DFT-r2SCAN gives Ba15Lu15ScIr4O45 [P1] an incompressibility of 125 GPa.